DFT results

At the RPBE on rescaled PBEsol geometries level, a freestanding 0.86-nm-diameter nanowire oriented along the [100] direction of Pt [Fm3̄m] (15 atoms per repeat) shows a largest atomic magnetic moment of 0.22 μB, a lowest atomic magnetic moment (negative if opposed to the largest) of 0.04 μB and a net sum of the atomic magnetic moments (per 15-atom cell) of 1.77 μB.

According to PBEsol on rescaled r²SCAN geometries, a freestanding 1.65-nm-diameter nanowire oriented along the [110] direction of WSi₂ [I4/mmm] (72 atoms per repeat, as W24Si48) (remark: functionals differ widely on its moments; its moments gain little, and may vanish with more k-points) has a largest atomic magnetic moment of 0.00 μB.

According to RPBE on rescaled r²SCAN geometries, a free-standing 1.04 nm thick (100) film of RhAl [Pm-3m] (7 atomic layers, both faces Al-terminated) (remark: the relaxation wasn't fully converged; functionals differ widely on its moments) has a largest atomic magnetic moment of 0.15 μB, a lowest atomic magnetic moment (negative if opposed to the largest) of 0.00 μB and a net sum of the atomic magnetic moments (per 7-atom cell) of 0.47 μB.

According to PBEsol on rescaled r²SCAN geometries, a freestanding 1.76-nm-thick (111)-oriented thin film of Rh [Fm3̄m] (8 atomic layers) (remark: the relaxation wasn't fully converged; functionals differ widely on its moments) has a largest atomic magnetic moment of 0.00 μB.

At the r²SCAN level, a freestanding 0.68-nm-thick (100)-oriented thin film of Mo₃Al [Pm3̄n] (5 atomic layers, both faces Al/Mo-terminated) (remark: magnetic here, unlike the bulk, perhaps spuriously; functionals differ widely on its moments) shows a largest atomic magnetic moment of 0.12 μB, a lowest atomic magnetic moment (negative if opposed to the largest) of -0.12 μB and a net sum of the atomic magnetic moments (per 11-atom cell) of 0.00 μB.

At the RPBE on rescaled r²SCAN geometries level, a freestanding 1.31-nm-thick (100)-oriented thin film of CoSi [P2₁3] (24 atomic layers, both faces Co/Si-terminated and cut 0.87 Å above the next Co/Si layer) (remark: functionals differ widely on its moments) shows a largest atomic magnetic moment of 0.18 μB, a lowest atomic magnetic moment (negative if opposed to the largest) of -0.18 μB and a net sum of the atomic magnetic moments (per 24-atom cell) of 0.00 μB.

According to r²SCAN, cleavage fracture on (211) planes in RuAl [Pm3̄m] (cut between atomic planes 1.22 Å apart, with Ru and Al outermost on both sides) (remark: r2SCAN probably overstates the clean faces' magnetism) has a largest atomic magnetic moment (at a rigid opening of 3.6 Å) of 0.45 μB and a largest atomic magnetic moment (rigidly separated, far apart) of 0.48 μB.

According to PBEsol on rescaled r²SCAN geometries, a freestanding 0.73-nm-thick (112̄0)-oriented thin film of TaN [P6̄m2] (5 atomic layers) (remark: functionals differ widely on its moments) has a largest atomic magnetic moment of 0.14 μB, a lowest atomic magnetic moment (negative if opposed to the largest) of -0.14 μB and a net sum of the atomic magnetic moments (per 10-atom cell) of 0.00 μB.

At the r²SCAN level, a freestanding 1.21-nm-diameter nanowire oriented along the [110] direction of TiN [Fm3̄m] (36 atoms per repeat, as Ti18N18) (remark: magnetic here, unlike the bulk, perhaps spuriously) shows a largest atomic magnetic moment of 0.74 μB, a lowest atomic magnetic moment (negative if opposed to the largest) of -0.74 μB and a net sum of the atomic magnetic moments (per 36-atom cell) of 0.01 μB.

According to RPBE on rescaled PBEsol geometries, a freestanding 0.73-nm-thick (110)-oriented thin film of Co [Fm3̄m] (6 atomic layers) has a largest atomic magnetic moment of 1.86 μB, a lowest atomic magnetic moment (negative if opposed to the largest) of 1.65 μB and a net sum of the atomic magnetic moments (per 6-atom cell) of 10.46 μB.

According to PBEsol on rescaled r²SCAN geometries, a freestanding 0.21-nm-thick (110)-oriented thin film of RuSi [Pm3̄m] (1 atomic layer) has a largest atomic magnetic moment of 0.88 μB, a lowest atomic magnetic moment (negative if opposed to the largest) of -0.03 μB and a net sum of the atomic magnetic moments (per 2-atom cell) of 0.85 μB.

According to r²SCAN, a freestanding 1.19-nm-thick (101̄0)-oriented thin film of Os [P6₃/mmc] (10 atomic layers, both faces Os-terminated and cut 0.79 Å above the next layer) (remark: magnetic here, unlike the bulk, perhaps spuriously; functionals differ widely on its moments) has a largest atomic magnetic moment of 0.39 μB, a lowest atomic magnetic moment (negative if opposed to the largest) of -0.06 μB and a net sum of the atomic magnetic moments (per 10-atom cell) of 0.74 μB.

At the RPBE on rescaled r²SCAN geometries level, a freestanding 1.74-nm-thick (112)-oriented thin film of TaP [I4₁md] (16 atomic layers, unlike faces with the top one Ta-terminated) (remark: functionals differ widely on its moments) shows a largest atomic magnetic moment of 0.13 μB, a lowest atomic magnetic moment (negative if opposed to the largest) of -0.01 μB and a net sum of the atomic magnetic moments (per 32-atom cell) of 0.24 μB.

At the PBEsol on rescaled r²SCAN geometries level, a freestanding 0.64-nm-diameter nanowire oriented along the [100] direction of NiSi [Pnma] (14 atoms per repeat, as Ni7Si7) (remark: partly reconstructed from the ideal cut; functionals differ widely on its moments) shows a largest atomic magnetic moment of 0.00 μB.

According to r²SCAN, a freestanding 0.7-nm-thick (101̄0)-oriented thin film of Ru [P6₃/mmc] (6 atomic layers, both faces Ru-terminated and cut 0.78 Å above the next layer, with 8.7 N atoms/nm² adsorbed in an ordered layer on the top face) (remark: magnetic here, unlike the bulk, perhaps spuriously; functionals differ widely on its moments) has a largest atomic magnetic moment of 0.52 μB, a lowest atomic magnetic moment (negative if opposed to the largest) of -0.03 μB and a net sum of the atomic magnetic moments (per 7-atom cell) of 0.64 μB.

At the r²SCAN level, a freestanding 0.95-nm-diameter nanowire oriented along the [100] direction of TiSi₂ [Fddd] (with a the shortest axis and c the longest, 24 atoms per repeat, as Ti8Si16) (remark: partly reconstructed from the ideal cut; magnetic here, unlike the bulk, perhaps spuriously; functionals differ widely on its moments; its moments gain little, and may vanish with more k-points) shows a largest atomic magnetic moment of 0.42 μB, a lowest atomic magnetic moment (negative if opposed to the largest) of -0.09 μB and a net sum of the atomic magnetic moments (per 24-atom cell) of 0.62 μB.

At the PBEsol on rescaled r²SCAN geometries level, a freestanding 0.57-nm-diameter nanowire oriented along the [100] direction of Mo₂N [I4₁/amd] (9 atoms per repeat, as Mo6N3) (remark: partly reconstructed from the ideal cut) shows a largest atomic magnetic moment of 0.20 μB, a lowest atomic magnetic moment (negative if opposed to the largest) of -0.04 μB and a net sum of the atomic magnetic moments (per 9-atom cell) of 0.58 μB.

According to RPBE on rescaled r²SCAN geometries, a freestanding 1.09-nm-thick (110)-oriented thin film of Ir [Fm3̄m] (8 atomic layers, with 9.5 Cl atoms/nm² adsorbed in an ordered layer on the top face) (remark: functionals differ widely on its moments) has a largest atomic magnetic moment of 0.00 μB.

At the RPBE on rescaled PBEsol geometries level, a freestanding 0.84-nm-diameter nanowire oriented along the [111] direction of CoAl [Pm3̄m] (24 atoms per repeat, as Al12Co12) shows a largest atomic magnetic moment of 0.90 μB, a lowest atomic magnetic moment (negative if opposed to the largest) of -0.02 μB and a net sum of the atomic magnetic moments (per 24-atom cell) of 7.62 μB.

At the RPBE on rescaled r²SCAN geometries level, a freestanding 0.83-nm-diameter nanowire oriented along the [110] direction of Nb [Im3̄m] (14 atoms per repeat) (remark: functionals differ widely on its moments) shows a largest atomic magnetic moment of 0.16 μB, a lowest atomic magnetic moment (negative if opposed to the largest) of -0.04 μB and a net sum of the atomic magnetic moments (per 14-atom cell) of 0.70 μB.

At the r²SCAN level, a freestanding 1.24-nm-thick (111)-oriented thin film of Cu [Fm3̄m] (6 atomic layers, with 9 N atoms/nm² adsorbed in an ordered layer on the top face) (remark: the adsorbed layer is unstable against desorbing as molecules) shows a largest atomic magnetic moment of 0.00 μB.

At the r²SCAN level, a free-standing 1.1 nm thick (100) film of Mo [Im-3m] (7 atomic layers, with 10.1 F atoms/nm² adsorbed in an ordered layer on the top face) (remark: its moments are unsure; a lower magnetic state may have been missed) shows a largest atomic magnetic moment of 0.00 μB.

According to PBEsol on rescaled r²SCAN geometries, a freestanding 0.21-nm-thick (0001)-oriented thin film of VSi₂ [P6₂22] (1 atomic layer) has a largest atomic magnetic moment of 2.35 μB, a lowest atomic magnetic moment (negative if opposed to the largest) of -0.01 μB and a net sum of the atomic magnetic moments (per 3-atom cell) of 2.33 μB.

At the r²SCAN level, a free-standing 1.09 nm thick (112) film of NbP [I41md] (10 atomic layers, unlike faces with the top one Nb-terminated) (remark: magnetic here, unlike the bulk, perhaps spuriously; functionals differ widely on its moments) shows a largest atomic magnetic moment of 0.64 μB, a lowest atomic magnetic moment (negative if opposed to the largest) of -0.02 μB and a net sum of the atomic magnetic moments (per 20-atom cell) of 1.28 μB.